Computed values

With DFT (r2SCAN), we obtain for ScZr5N6 (C2/m) a ΔHf of -2.00 eV/atom. Calculations on InGeIBr4 (C2/m) with r2SCAN+rVV10 yield a ΔHf of -0.66 eV/atom. Calculations on the random-alloy phase of CoxZn1−xTiO3 (x = 0.5) (R-3) with r2SCAN+U yield a ΔHf of -2.59 eV/atom. Calculations on a random alloy of Hg0.114Zn0.886Te (F-43m) with r2SCAN+rVV10 yield a ΔHf of -0.49 eV/atom. Calculations on ordered MgSe0.5S0.5 (R-3m) with DFT (r2SCAN) yield a ΔHf of -1.56 eV/atom. With r2SCAN+rVV10, we obtain for Ag3SbTe4 (C2/m) a ΔHf of -0.07 eV/atom. With DFT (r2SCAN), we obtain for the random-alloy phase of BaTixSn1−xO3 (x = 0.905) (Pm-3m) (remark: The cell didn't keep the structure that is given, since the atoms of one kind of site moved 0.12 Å together, so its values are those of a distorted form) a ΔHf of -3.32 eV/atom. With r2SCAN+rVV10, we obtain for Ba6Hf5S16 (I4/mmm) a ΔHf of -2.17 eV/atom.